Computed values

crystal	symmetry	case	method	result
RhAl3S6	R-3, no. 148	-	PBEsol+DMFT	largest persistent d-electron local moment in the paramagnet 0.006 μB; maximum equal-time d-shell moment 1.154 μB
MgFeNi2C	P4/mmm, no. 123	-1.5% uniaxial strain along [100], other dimensions held	PBEsol+DMFT	largest persistent d-electron local moment in the paramagnet 0.734 μB; maximum equal-time d-shell moment 1.816 μB; quasiparticle mass enhancement 1.875
MoGaOBr4	C2, no. 5	on the lattice of MoGaOCl4	PBEsol+DMFT	largest persistent d-electron local moment in the paramagnet 0.870 μB; maximum equal-time d-shell moment 1.752 μB
MnPtBr6	R-3, no. 148	-	PBEsol+DMFT	largest persistent d-electron local moment in the paramagnet 4.835 μB; maximum equal-time d-shell moment 4.853 μB
Pd2In2Sn	P-3m1, no. 164	-	PBEsol+DMFT	largest persistent d-electron local moment in the paramagnet 0.017 μB; maximum equal-time d-shell moment 0.678 μB; quasiparticle mass enhancement 1.008
TaWNb2P4	Fmm2	on the lattice of TaWMo2P4	PBEsol+DMFT	largest persistent d-electron local moment in the paramagnet 0.060 μB; maximum equal-time d-shell moment 1.707 μB; quasiparticle mass enhancement 1.038
Co2MnAl	P4/mmm, no. 123	-	PBEsol+DMFT	largest persistent d-electron local moment in the paramagnet 3.233 μB; maximum equal-time d-shell moment 3.457 μB
Ti2MnVPt4	Cmmm, no. 65	-	PBEsol+DMFT	largest persistent d-electron local moment in the paramagnet 3.512 μB; maximum equal-time d-shell moment 3.675 μB
NiAg	R-3m, no. 166	-	PBEsol+DMFT	largest persistent d-electron local moment in the paramagnet 0.414 μB; maximum equal-time d-shell moment 1.032 μB; quasiparticle mass enhancement 2.926
TiCuAl3	P3m1, no. 156	-	PBEsol+DMFT	largest persistent d-electron local moment in the paramagnet 0.262 μB; maximum equal-time d-shell moment 1.707 μB; quasiparticle mass enhancement 1.165
Na2RuBr6	R-3, no. 148	-	PBEsol+DMFT	largest persistent d-electron local moment in the paramagnet 1.766 μB; maximum equal-time d-shell moment 2.158 μB
SrNiTeO6	P312, no. 149	-	PBEsol+DMFT	largest persistent d-electron local moment in the paramagnet 0.025 μB; maximum equal-time d-shell moment 1.175 μB
Zr2VAl3	R-3m	-2.4% uniaxial strain along [0001]	PBEsol+DMFT	largest persistent d-electron local moment in the paramagnet 0.881 μB; maximum equal-time d-shell moment 2.130 μB; quasiparticle mass enhancement 1.392
MnCo5Ni2	I4/mmm, no. 139	-	PBEsol+DMFT	largest persistent d-electron local moment in the paramagnet 3.203 μB; maximum equal-time d-shell moment 3.442 μB
Ru2CuAl	Pmmm, no. 47	on the lattice of Pt2CuAl	PBEsol+DMFT	largest persistent d-electron local moment in the paramagnet 0.367 μB; maximum equal-time d-shell moment 1.559 μB; quasiparticle mass enhancement 1.385
VSnS3Se	Pm, no. 6	-	PBEsol+DMFT	largest persistent d-electron local moment in the paramagnet 0.901 μB; maximum equal-time d-shell moment 1.929 μB; quasiparticle mass enhancement 1.754
HfNbSi2C4	P3m1, no. 156	-	PBEsol+DMFT	largest persistent d-electron local moment in the paramagnet 0.081 μB; maximum equal-time d-shell moment 1.606 μB; quasiparticle mass enhancement 1.036
LaRuZnB2	I-4m2, no. 119	-	PBEsol+DMFT	largest persistent d-electron local moment in the paramagnet 0.089 μB; maximum equal-time d-shell moment 1.490 μB; quasiparticle mass enhancement 1.043
TiRuAl2	F-43m, no. 216	-1.2% biaxial strain in the (001) plane	PBEsol+DMFT	largest persistent d-electron local moment in the paramagnet 0.032 μB; maximum equal-time d-shell moment 1.613 μB
NiB4	R-3m, no. 166	+2% biaxial strain in the (0001) plane	PBEsol+DMFT	largest persistent d-electron local moment in the paramagnet 0.000 μB; maximum equal-time d-shell moment 1.053 μB; quasiparticle mass enhancement 1.060
LiTiRhPb	F-43m, no. 216	-0.5% uniaxial strain along [001]	PBEsol+DMFT	largest persistent d-electron local moment in the paramagnet 0.005 μB; maximum equal-time d-shell moment 1.642 μB
Nb2Co	I4/mcm, no. 140	-	PBEsol+DMFT	largest persistent d-electron local moment in the paramagnet 0.102 μB; maximum equal-time d-shell moment 1.746 μB; quasiparticle mass enhancement 1.171
NiCd3O4	Pmmm, no. 47	-	PBEsol+DMFT	largest persistent d-electron local moment in the paramagnet 1.906 μB; maximum equal-time d-shell moment 1.931 μB
YRu2GeAs	I4mm, no. 107	-	PBEsol+DMFT	largest persistent d-electron local moment in the paramagnet 0.081 μB; maximum equal-time d-shell moment 1.454 μB; quasiparticle mass enhancement 1.083
VSe2	R-3m, no. 166	-	PBEsol+DMFT	largest persistent d-electron local moment in the paramagnet 0.594 μB; maximum equal-time d-shell moment 1.922 μB; quasiparticle mass enhancement 1.599
TiVNi2Si4	P4/mmm	-	PBEsol+DMFT	largest persistent d-electron local moment in the paramagnet 0.577 μB; maximum equal-time d-shell moment 1.894 μB; quasiparticle mass enhancement 1.477
CaRhSn	P4/nmm, no. 129	-	PBEsol+DMFT	largest persistent d-electron local moment in the paramagnet 0.072 μB; maximum equal-time d-shell moment 1.122 μB; quasiparticle mass enhancement 1.064
BaCaNi	P21/m, no. 11	-	PBEsol+DMFT	largest persistent d-electron local moment in the paramagnet 0.077 μB; maximum equal-time d-shell moment 0.883 μB; quasiparticle mass enhancement 1.139
Ta5Fe	P4/mmm, no. 123	-	PBEsol+DMFT	largest persistent d-electron local moment in the paramagnet 0.463 μB; maximum equal-time d-shell moment 1.827 μB; quasiparticle mass enhancement 1.196
Zr2MoSe3Te3	P3m1, no. 156	-	PBEsol+DMFT	largest persistent d-electron local moment in the paramagnet 0.426 μB; maximum equal-time d-shell moment 1.961 μB; quasiparticle mass enhancement 1.190
ScCoC2	Amm2, no. 38	-	PBEsol+DMFT	largest persistent d-electron local moment in the paramagnet 0.140 μB; maximum equal-time d-shell moment 1.418 μB; quasiparticle mass enhancement 1.260
Ni3Cu	P4/mmm, no. 123	-	PBEsol+DMFT	largest persistent d-electron local moment in the paramagnet 0.308 μB; maximum equal-time d-shell moment 1.028 μB; quasiparticle mass enhancement 2.221